1. Zr in No. 194, interstitial Cr diffusion: optB86b-vdW on r2SCAN geometries (remark: the same calculation in r2SCAN missed its lab check) E_saddle,max − E_sub 0.92 eV